Simulation summary

1. (101)-oriented alpha-cristobalite SiO2 with 4.9 Q3 Si-OH surface sites per nm², band of the symmetric N-H stretch of NH2 bonded to Hf (one mode per cell) at the reacting site after the step O-HfI3* + NH3 → O-HfI2(NH2)* + HI (earlier: HfI4 binds at O-H and loses I as HI), 1.6 nm² surface cell: r²SCAN+rVV10 (remark: the product may have lower forms) avg. bond length (stretching bonds) 1.015 Å, Cartesian IFC between the bonded atoms in the bond direction 41.1 eV/Å²
2. clean Si(001)-2×1, band of the symmetric Ge-H stretch of GeH2 bonded to two Ge (one mode per cell) at the reacting site after the step Ge2H6(g) → Ge2H5* + H* (at the two atoms of one dimer (bare Si and bare Ge)), 2.4 nm² cell: rev-vdW-DF2 (remark: the product may have lower forms) avg. bond length (stretching bonds) 1.547 Å
3. bare Mo(110) surface, band of the antisymmetric Mo-N stretch of NH bonded to three Mo (the higher in wavenumber of 2 such; one mode per cell) at the reacting site after the step NH2* → NH* + H* (earlier: NH2 is adsorbed alone), 1.1 nm² surface cell: GGA-PBEsol (remark: the product may have lower forms) avg. bond length (stretching bonds) 2.086 Å
4. aminated monoclinic HfO2(001) with 3.8 bridging NH2 and 3.8 bridging OH per nm², band of the O-H stretch of hydrogen-bonded OH bonded to two Hf (one mode per cell) at the reacting site before the step N-H* + SiMe3(NMe2) → N-SiMe3* + HNMe2, 1.1 nm² surface cell: GGA-PBEsol avg. bond length (stretching bonds) 1.020 Å